Relaxed structures from a DFT study of interstitial Li at the C core of the 30° Shockley partial in SiC (F-43m)

They can include metastable forms and reference structures, such as a clean host or a free molecule. Learned potentials proposed many of the starting structures, and made any amorphous part.

The defect in the dipole's cell (C288LiSi288, charge +1), relaxed in r2SCAN:
577
Lattice="16.4965 -15.1155 0.7512 15.6266 15.1155 -0.6638 0 0 12.3218" pbc="T T T"
C 9.616 7.243 -0.279
Si 20.343 5.343 -0.168
C 20.323 7.223 -0.173
Si 11.413 7.862 -0.193
Si 22.093 7.855 -0.228
C 11.427 9.752 -0.171
Si 13.281 2.825 -0.097
Si 18.621 2.829 -0.082
C 13.226 4.71 -0.147
C 18.575 4.712 -0.126
Si 15.009 5.336 -0.125
C 14.989 7.222 -0.135
Si 16.769 7.847 -0.13
C 16.771 9.733 -0.104
Si 13.222 10.372 -0.109
Si 18.547 10.354 -0.122
C 18.565 12.241 -0.069
Si 11.678 0.297 0.036
C 13.269 12.262 -0.038
Si 15.066 12.896 -0.018
C 9.98 -0.369 0.112
Si 9.995 -2.264 0.228
Si 20.634 -2.187 0.176
C 22.521 -5.33 0.314
C 24.323 -2.759 0.331
Si 8.254 -4.821 0.367
Si 24.316 -4.678 0.383
C 8.273 -2.995 0.364
C 6.464 -5.393 0.455
Si 4.699 -2.254 0.549
Si 26.15 -2.173 0.651
C 4.726 -0.349 0.665
Si 3.033 0.313 0.745
C 31.683 -0.323 0.844
Si 29.927 0.317 0.896
Li 7.052 1.345 0.93
C 3.231 2.207 0.909
C 26.305 -0.286 0.954
Si 5.027 2.839 0.97
Si 26.524 2.893 1.136
C 5.101 4.717 1.054
C 26.547 4.765 1.168
Si 6.904 5.333 1.185
Si 8.712 7.88 1.237
C 7.374 -0.523 1.304
C 8.79 2.152 1.307
C 24.753 2.347 1.255
C 10.526 4.703 1.32
Si 22.997 5.385 1.286
C 22.985 7.254 1.295
Si 10.581 2.813 1.375
Si 21.274 2.844 1.399
C 15.906 4.709 1.424
C 21.238 4.727 1.364
Si 12.321 5.336 1.377
Si 17.681 5.336 1.414
C 12.306 7.225 1.361
C 17.659 7.22 1.406
Si 19.434 7.844 1.379
Si 14.096 7.85 1.403
C 14.106 9.74 1.431
C 19.43 9.727 1.4
Si 15.892 10.365 1.447
C 23.089 -0.31 1.489
Si 19.603 0.319 1.548
C 14.183 2.193 1.468
C 19.518 2.203 1.462
Si 15.957 2.824 1.47
C 15.931 12.256 1.51
Si 17.714 12.887 1.5
C 12.528 -0.327 1.617
C 17.847 -0.319 1.58
Si 9.052 0.23 1.593
Si 14.286 0.308 1.579
Si 24.729 0.528 1.59
C 14.403 -12.903 1.692
Si 16.183 -12.272 1.67
C 16.233 -10.383 1.729
Si 18.016 -9.754 1.74
Si 16.222 -4.72 1.736
C 16.175 -2.835 1.685
Si 12.615 -2.214 1.705
Si 17.945 -2.204 1.681
Si 12.691 -9.738 1.779
C 12.692 -7.857 1.796
C 18.033 -7.865 1.762
Si 14.466 -7.233 1.764
Si 19.819 -7.236 1.797
C 14.448 -5.348 1.751
C 19.812 -5.347 1.777
Si 10.891 -4.741 1.816
Si 21.598 -4.71 1.825
C 10.858 -2.856 1.781
C 21.558 -2.823 1.76
Si 23.335 -2.158 1.782
C 23.417 -7.881 1.914
Si 9.137 -7.252 1.897
C 9.126 -5.381 1.91
Si 7.361 -2.329 1.855
C 25.222 -5.328 1.961
Si 5.575 -4.774 2.012
C 5.586 -2.895 2.045
Si 27.028 -4.724 2.109
C 27.067 -2.833 2.186
Si 5.701 0.183 2.194
Si 28.884 -2.216 2.262
C 2.184 -0.331 2.281
Si 0.435 0.313 2.328
C 29.031 -0.323 2.415
Si 27.297 0.323 2.503
C 5.983 2.117 2.494
C 27.38 2.224 2.645
Si 25.662 5.383 2.731
Si 7.84 2.764 2.807
Si 23.892 2.946 2.824
C 7.814 4.667 2.758
C 23.878 4.799 2.815
Si 9.614 5.326 2.836
C 9.609 7.229 2.803
C 22.165 2.223 2.939
C 13.221 4.706 2.934
Si 20.345 5.346 2.912
C 14.988 7.221 2.946
C 20.325 7.227 2.908
Si 11.407 7.856 2.889
Si 22.096 7.861 2.853
C 11.421 9.75 2.911
Si 22.225 0.331 3.039
C 11.485 2.182 2.96
C 16.858 2.196 3.021
Si 13.273 2.819 2.986
Si 18.622 2.829 2.997
C 18.576 4.713 2.954
Si 15.007 5.334 2.956
Si 16.77 7.847 2.951
C 16.775 9.735 2.977
Si 13.217 10.37 2.973
Si 18.554 10.356 2.959
C 18.591 12.248 3.012
C 13.259 12.262 3.046
C 15.194 -0.322 3.125
C 20.487 -0.311 3.116
Si 11.602 0.3 3.136
Si 16.949 0.31 3.106
Si 15.054 12.895 3.065
C 17.059 -12.907 3.2
Si 18.85 -12.275 3.213
C 13.513 -2.842 3.244
C 18.855 -2.833 3.246
Si 15.275 -2.208 3.214
C 9.807 -0.352 3.229
Si 13.529 -12.266 3.252
C 13.569 -10.377 3.303
C 18.907 -10.386 3.28
Si 20.699 -9.759 3.337
Si 15.347 -9.75 3.279
C 15.356 -7.862 3.3
Si 11.804 -7.238 3.349
Si 17.136 -7.235 3.299
C 11.788 -5.359 3.341
C 17.122 -5.348 3.285
Si 13.555 -4.726 3.293
Si 18.902 -4.719 3.301
Si 9.953 -2.233 3.319
Si 20.63 -2.194 3.261
C 10.034 -7.867 3.41
C 20.723 -7.865 3.351
Si 22.516 -7.234 3.427
C 22.523 -5.329 3.394
C 24.332 -2.75 3.407
C 6.457 -5.378 3.537
Si 8.221 -4.746 3.457
Si 24.319 -4.675 3.463
C 8.184 -2.825 3.459
Si 4.751 -2.274 3.642
Si 26.18 -2.185 3.729
C 4.906 -0.381 3.763
Si 3.116 0.298 3.822
C 31.653 -0.325 3.932
C 26.421 -0.318 4.045
Si 29.904 0.317 3.987
Si 24.775 0.527 3.955
C 3.261 2.191 3.985
Si 5.07 2.804 4.047
C 5.107 4.702 4.123
Si 26.539 2.901 4.221
C 24.783 2.341 4.341
C 26.552 4.77 4.25
Si 6.905 5.324 4.262
Si 8.71 7.875 4.316
C 8.757 2.125 4.413
C 10.52 4.692 4.405
C 21.236 4.728 4.444
Si 22.994 5.388 4.373
C 12.304 7.221 4.441
C 22.984 7.255 4.376
C 14.185 2.193 4.545
C 19.514 2.204 4.543
Si 10.563 2.798 4.468
Si 15.958 2.824 4.548
Si 21.27 2.845 4.482
C 15.906 4.708 4.503
Si 12.316 5.33 4.458
Si 17.681 5.336 4.494
C 17.659 7.219 4.487
Si 14.094 7.848 4.483
Si 19.433 7.843 4.46
C 14.106 9.738 4.509
C 19.428 9.723 4.485
Si 15.892 10.364 4.526
C 23.198 -0.274 4.594
Si 14.291 0.307 4.643
Si 19.591 0.319 4.638
C 15.932 12.256 4.585
Si 17.715 12.888 4.574
C 12.538 -0.33 4.668
C 17.839 -0.319 4.665
C 14.395 -12.903 4.773
Si 16.178 -12.271 4.753
C 16.23 -10.382 4.81
Si 18.014 -9.751 4.821
C 18.033 -7.862 4.842
Si 14.467 -7.232 4.846
C 14.448 -5.348 4.835
Si 16.221 -4.72 4.818
C 10.86 -2.862 4.839
C 16.173 -2.835 4.769
C 21.575 -2.809 4.84
Si 12.615 -2.216 4.773
Si 17.942 -2.204 4.763
Si 8.931 0.257 4.828
Si 12.695 -9.735 4.861
C 12.694 -7.855 4.88
Si 19.82 -7.234 4.877
C 19.816 -5.342 4.858
Si 10.892 -4.743 4.885
Si 21.604 -4.703 4.905
Si 23.364 -2.14 4.87
C 23.417 -7.886 4.991
Si 9.138 -7.254 4.959
C 9.128 -5.386 4.958
C 25.219 -5.33 5.041
Si 5.574 -4.78 5.106
Si 7.337 -2.305 5.107
Si 27.025 -4.727 5.195
C 5.578 -2.911 5.159
C 27.061 -2.835 5.28
C 2.191 -0.329 5.332
Si 28.876 -2.211 5.351
Si 0.44 0.313 5.387
Si 5.716 0.285 5.387
C 29.005 -0.317 5.519
Si 27.249 0.336 5.603
C 5.956 2.173 5.598
C 7.339 -0.493 5.68
C 27.379 2.229 5.731
C 7.808 4.672 5.839
Si 25.658 5.386 5.812
Si 7.799 2.761 5.866
Si 23.897 2.905 5.893
C 23.882 4.777 5.89
Si 9.608 5.325 5.916
C 9.609 7.229 5.883
Si 22.094 7.854 5.934
C 11.504 2.184 6.038
C 22.162 2.225 6.014
C 13.226 4.709 6.014
C 18.575 4.712 6.035
Si 15.008 5.336 6.036
Si 20.343 5.343 5.993
C 14.989 7.222 6.026
C 20.324 7.222 5.989
Si 16.769 7.847 6.032
Si 11.407 7.854 5.969
C 11.424 9.747 5.99
Si 18.548 10.356 6.039
Si 22.259 0.343 6.101
C 16.856 2.195 6.102
Si 13.279 2.825 6.065
Si 18.621 2.828 6.078
C 16.772 9.734 6.057
Si 13.22 10.369 6.052
C 18.568 12.243 6.093
C 13.267 12.26 6.124
Si 15.064 12.895 6.144
C 15.178 -0.321 6.208
C 20.504 -0.305 6.179
Si 11.672 0.298 6.2
Si 16.94 0.31 6.189
C 17.063 -12.906 6.274
Si 13.528 -12.267 6.336
Si 18.857 -12.276 6.287
C 13.503 -2.837 6.326
C 18.859 -2.831 6.324
Si 15.269 -2.207 6.295
Si 20.634 -2.187 6.336
C 9.977 -0.364 6.277
C 13.569 -10.377 6.384
C 18.908 -10.387 6.355
Si 20.702 -9.768 6.41
Si 15.347 -9.75 6.361
C 15.357 -7.862 6.381
C 20.723 -7.871 6.428
Si 11.8 -7.234 6.431
Si 17.137 -7.235 6.38
C 11.779 -5.352 6.424
C 17.124 -5.348 6.365
Si 13.55 -4.723 6.374
Si 18.904 -4.718 6.38
Si 9.991 -2.256 6.392
C 10.025 -7.854 6.492
Si 22.516 -7.238 6.504
C 22.52 -5.332 6.474
Si 8.255 -4.82 6.53
Si 24.316 -4.68 6.544
C 8.275 -2.997 6.525
C 24.322 -2.76 6.491
C 6.465 -5.396 6.617
Si 4.703 -2.242 6.715
Si 26.15 -2.174 6.812
C 4.732 -0.342 6.83
Si 3.043 0.316 6.909
C 31.679 -0.324 7.007
C 26.304 -0.286 7.115
Si 29.925 0.316 7.058
C 3.237 2.208 7.073
Si 5.055 2.822 7.13
C 5.1 4.713 7.213
Si 26.524 2.893 7.297
C 26.547 4.765 7.33
Si 6.904 5.326 7.339
C 7.37 -0.503 7.422
C 24.753 2.347 7.417
Si 22.997 5.385 7.447
Si 8.71 7.877 7.396
C 8.789 2.146 7.463
Si 10.572 2.812 7.536
C 10.528 4.702 7.482
C 21.238 4.727 7.525
Si 12.319 5.335 7.537
C 12.307 7.225 7.522
C 22.985 7.254 7.457
Si 19.435 7.846 7.539
C 23.089 -0.31 7.649
C 14.186 2.194 7.627
C 19.518 2.204 7.623
Si 15.958 2.824 7.63
Si 21.274 2.844 7.56
C 15.907 4.709 7.584
Si 17.681 5.337 7.575
C 17.66 7.221 7.567
Si 14.096 7.851 7.564
C 14.107 9.74 7.592
C 19.432 9.728 7.561
Si 15.893 10.366 7.608
C 17.847 -0.319 7.741
Si 9.003 0.269 7.73
Si 14.285 0.308 7.74
Si 19.603 0.319 7.709
C 15.933 12.257 7.671
Si 17.717 12.89 7.659
Si 16.184 -12.272 7.832
C 16.175 -2.835 7.847
Si 17.945 -2.204 7.842
C 12.527 -0.326 7.778
Si 24.728 0.528 7.751
C 14.403 -12.903 7.853
C 16.233 -10.383 7.89
Si 18.017 -9.754 7.9
Si 12.692 -9.738 7.94
C 18.033 -7.865 7.923
Si 14.466 -7.233 7.925
C 14.448 -5.349 7.912
C 19.812 -5.347 7.937
Si 16.222 -4.72 7.897
C 10.856 -2.852 7.943
C 21.557 -2.822 7.92
Si 12.613 -2.212 7.866
Si 23.335 -2.158 7.943
C 12.693 -7.858 7.958
Si 19.819 -7.237 7.956
Si 10.89 -4.737 7.978
Si 21.598 -4.709 7.984
Si 7.359 -2.307 8.005
C 23.416 -7.883 8.072
Si 9.137 -7.25 8.058
C 9.126 -5.38 8.072
C 25.221 -5.33 8.121
Si 5.577 -4.77 8.171
C 5.591 -2.896 8.202
Si 27.027 -4.726 8.27
C 27.066 -2.834 8.347
Si 5.799 0.272 8.274
Si 28.883 -2.217 8.423
C 2.186 -0.328 8.44
Si 0.437 0.314 8.488
C 29.03 -0.323 8.576
Si 27.296 0.324 8.664
C 5.992 2.153 8.662
C 27.38 2.224 8.806
Si 7.819 2.755 8.912
C 7.815 4.671 8.915
Si 25.663 5.384 8.892
Si 23.892 2.947 8.985
C 23.879 4.799 8.976
Si 9.613 5.327 8.992
C 9.611 7.231 8.963
Si 11.408 7.857 9.048
Si 22.096 7.863 9.013
C 11.493 2.184 9.116
C 22.165 2.224 9.1
Si 13.277 2.82 9.144
C 13.225 4.707 9.094
C 18.577 4.714 9.114
Si 15.009 5.336 9.116
Si 20.346 5.347 9.073
C 14.99 7.223 9.106
C 20.326 7.228 9.068
Si 16.772 7.849 9.112
C 16.779 9.738 9.137
C 11.422 9.751 9.071
Si 13.218 10.371 9.134
Si 18.558 10.362 9.118
Si 22.225 0.332 9.2
C 16.859 2.196 9.182
Si 18.623 2.83 9.158
C 13.26 12.263 9.207
C 18.6 12.256 9.17
Si 15.056 12.896 9.225
C 15.194 -0.322 9.285
C 20.488 -0.31 9.277
Si 11.592 0.303 9.291
Si 16.949 0.311 9.267
C 17.061 -12.905 9.362
Si 13.529 -12.266 9.412
Si 18.854 -12.274 9.371
C 18.907 -10.384 9.441
Si 15.347 -9.75 9.44
C 17.122 -5.348 9.446
C 13.513 -2.842 9.404
C 18.856 -2.833 9.407
Si 15.275 -2.207 9.374
Si 20.63 -2.194 9.422
C 9.791 -0.339 9.378
C 13.569 -10.377 9.464
Si 20.7 -9.759 9.492
C 15.356 -7.862 9.461
C 20.723 -7.864 9.51
Si 11.804 -7.238 9.51
Si 17.136 -7.235 9.46
C 11.788 -5.359 9.502
Si 13.555 -4.725 9.453
Si 18.903 -4.719 9.461
Si 9.947 -2.22 9.476
C 10.034 -7.866 9.571
Si 22.515 -7.229 9.581
C 22.522 -5.325 9.552
Si 8.219 -4.739 9.616
Si 24.319 -4.673 9.622
C 8.18 -2.814 9.618
C 24.332 -2.749 9.568
C 6.457 -5.375 9.697
Si 4.764 -2.254 9.784
Si 26.18 -2.184 9.89
C 4.939 -0.356 9.87
Si 3.135 0.302 9.965
C 31.654 -0.324 10.092
Si 29.905 0.317 10.148
Si 24.775 0.527 10.116
C 3.265 2.197 10.148
C 26.421 -0.318 10.207
Si 5.072 2.816 10.197
C 5.109 4.712 10.286
Si 26.539 2.901 10.382
C 26.552 4.77 10.411
Si 6.902 5.348 10.4
C 8.773 2.14 10.541
C 24.783 2.341 10.502
Si 22.994 5.388 10.534
C 22.984 7.256 10.537
Si 8.712 7.883 10.473
Si 10.577 2.805 10.615
Si 21.27 2.845 10.643
C 10.526 4.699 10.564
C 21.236 4.728 10.605
Si 12.321 5.334 10.617
C 12.307 7.224 10.602
C 17.66 7.221 10.647
Si 19.434 7.845 10.62
Si 14.097 7.85 10.643
C 19.43 9.727 10.645
C 14.186 2.194 10.706
C 19.514 2.204 10.704
Si 15.958 2.824 10.709
C 15.907 4.709 10.664
Si 17.682 5.337 10.655
C 14.108 9.74 10.67
Si 15.894 10.366 10.686
C 15.935 12.257 10.745
Si 17.719 12.89 10.73
C 12.535 -0.329 10.824
C 17.839 -0.319 10.826
C 23.198 -0.273 10.755
Si 14.289 0.307 10.802
Si 19.591 0.319 10.799
C 14.395 -12.903 10.934
Si 16.178 -12.27 10.912
C 16.173 -2.835 10.929
Si 12.614 -2.216 10.932
Si 17.942 -2.204 10.924
C 16.23 -10.381 10.971
Si 12.695 -9.735 11.021
Si 18.015 -9.75 10.981
C 12.694 -7.855 11.04
C 18.033 -7.861 11.003
Si 14.467 -7.232 11.007
Si 19.821 -7.233 11.037
C 14.448 -5.348 10.995
C 19.816 -5.342 11.019
Si 10.892 -4.742 11.043
Si 16.222 -4.72 10.979
C 10.858 -2.86 10.996
C 21.575 -2.809 11.001
Si 23.364 -2.139 11.031
Si 8.938 0.268 10.982
C 23.416 -7.871 11.147
Si 9.137 -7.253 11.119
C 9.127 -5.383 11.117
Si 21.605 -4.701 11.066
C 25.221 -5.326 11.201
Si 5.574 -4.775 11.263
C 5.578 -2.901 11.314
Si 7.337 -2.301 11.267
Si 27.027 -4.724 11.355
C 27.062 -2.833 11.441
Si 28.877 -2.21 11.511
C 2.2 -0.326 11.483
Si 0.444 0.314 11.544
Si 5.69 0.266 11.503
C 29.006 -0.316 11.679
Si 27.25 0.336 11.764
C 5.971 2.189 11.762
C 7.333 -0.479 11.85
C 27.379 2.229 11.892
Si 7.852 2.884 11.925
C 7.819 4.732 11.985
Si 25.658 5.386 11.972
Si 23.897 2.905 12.054
C 23.882 4.778 12.051
Si 9.628 5.35 12.072
C 11.503 2.184 12.197
C 22.162 2.225 12.175
C 20.504 -0.305 12.341
Si 16.94 0.31 12.349
Si 22.259 0.343 12.262
C 16.856 2.195 12.264
C 17.063 -12.906 12.434
Si 18.853 -12.274 12.442
C 15.177 -0.321 12.368
Si 13.528 -12.267 12.497
C 13.569 -10.377 12.545
C 18.909 -10.385 12.516
Si 15.347 -9.75 12.522
C 15.357 -7.862 12.542
Si 17.137 -7.234 12.541
C 17.124 -5.347 12.526
Si 13.55 -4.723 12.534
Si 18.904 -4.718 12.541
C 13.503 -2.837 12.486
C 18.859 -2.831 12.485
Si 15.269 -2.207 12.455
Si 20.701 -9.761 12.568
C 20.724 -7.867 12.59
Si 11.8 -7.234 12.591
C 11.779 -5.352 12.583
C 10.025 -7.854 12.651
Si 22.516 -7.234 12.665
